Computed values

RbLaPtO3 (C2/m); r²SCAN; size of the La NMR quadrupolar coupling CQ 33.7 MHz; maximum lanthanum nuclear quadrupole resonance (NQR) frequency 6.78 MHz
cubic Li₃NbO₄ (I-43m); r²SCAN; number of electrons in occupied 4d states per Nb atom 2.6; VBM-referenced center of mass of the occupied Nb 4d partial DOS -3.16 eV; number of electrons in occupied 2p states per O atom 5.1; VBM-referenced center of mass of the occupied O 2p partial DOS -1.70 eV
orthorhombic Ca₆Ga₂Al (Immm); r²SCAN; ρλ product along the least favorable axis 40.2 ×10⁻¹⁶ Ω m²; transport spin polarization -4 %
tetragonal ScSbTe (I4/mmm); r²SCAN+rVV10; spectral reflectance R(λ) at 450 nm 49 %; spectral reflectance R(λ) at 550 nm 49 %; spectral reflectance R(λ) at 633 nm 52 %; spectral reflectance R(λ) at 650 nm 52 %
monoclinic Nb₆O (C2/m); r²SCAN; E_form -0.62 eV per atom
triclinic LiMnV(PO₄)₂F₂ (P1); HSE06; theoretical bandgap energy 3.07 eV
KBeMnS3 (Cmcm); r²SCAN; E_form -1.18 eV per atom
hexagonal Fe(BF₄)₃ (P6₃/m); r²SCAN+U+rVV10; bulk modulus B 27 GPa
tetragonal K₂CdGeSe₄ (I-42m); r²SCAN+rVV10 shifted to the HSE06 gap; static index of refraction (electronic only) 2.32; ε∞ 5.38; n at 589 nm 2.46; optical anisotropy Δn in the long-wavelength limit 0.203; optical anisotropy Δn (589 nm) 0.240; constringence 12
tetragonal Sr₇Sb₃O₂ (I4/mmm); r²SCAN+rVV10; bulk modulus B 47 GPa
monoclinic Ca₃AsP (P2₁/c); HSE06; theoretical bandgap energy 1.47 eV
tetragonal BaCaLa₂Ir (P4/mmm); r²SCAN; lightness in the CIE L*a*b* color space 78; color coordinate a* -3; b* (CIELAB color) 4; CIELAB chroma 5
trigonal HgP₂ (P-3m1); r²SCAN+rVV10; me* 0.12 m0
monoclinic HgZnP₂O₇ (C2); r²SCAN; number of electrons in occupied 2p states per O atom 5.1; VBM-referenced center of mass of the occupied O 2p partial DOS -3.50 eV
MgInNpCl6 (P-31c); r²SCAN+rVV10; effective valence band density of states (300 K) 1.5e+21 cm^-3; separation of the two highest valence bands in the VBM spin channel 0.00 eV; depth of the opposite-spin valence-band top below the VBM 0.91 eV
Mg2IrGa (P63/mmc); r²SCAN; size of the Ga NMR quadrupolar coupling CQ 65.6 MHz; maximum gallium nuclear quadrupole resonance (NQR) frequency 32.8 MHz
type-IV clathrate Si; HSE06; theoretical bandgap energy 1.68 eV; vs measured: Si (phase not stated): band gap = 1.1 eV (indirect, bulk)
monoclinic Ta₅Nb₄Pd₂ (C2/m); r²SCAN; Fermi-level DOS including spin-orbit effects 0.75 per eV per atom
tetragonal CaY₄Cu₅ (P4/mmm); r²SCAN; lightness in the CIE L*a*b* color space 70; color coordinate a* 3; b* (CIELAB color) 11; CIELAB chroma 11
trigonal Zr₄Bi₂AsP (P-3m1); r²SCAN; Bader partial charge averaged over Zr sites 1.53 e; Bader partial charge averaged over Bi sites -1.19 e; Bader partial charge averaged over As sites -1.81 e; Bader partial charge averaged over P sites -1.95 e
hexagonal Mn₂Ni₃Si (P6₃/mmc); r²SCAN; spectral reflectance R(λ) at 450 nm 57 %; spectral reflectance R(λ) at 550 nm 53 %; spectral reflectance R(λ) at 633 nm 61 %; spectral reflectance R(λ) at 650 nm 63 %
monoclinic EuSnI₄ (C2/m); r²SCAN+rVV10; volume magnetization μ0M 0.32 T
monoclinic CuGa₅ (P2₁/m); r²SCAN; Cu 3d PDOS at EF (states/eV/Cu atom) 0.11; Ga 4s PDOS at EF (states/eV/Ga atom) 0.085; Ga 4p PDOS at EF (states/eV/Ga atom) 0.24
CaY2Al (P4/mmm); r²SCAN; zz component of the Al electric-field-gradient tensor in its principal axis system -2.12 ×10²¹ V/m²; electric field gradient asymmetry η at the aluminum nucleus 0.00; size of the Al NMR quadrupolar coupling CQ 7.51 MHz; maximum aluminum nuclear quadrupole resonance (NQR) frequency 2.25 MHz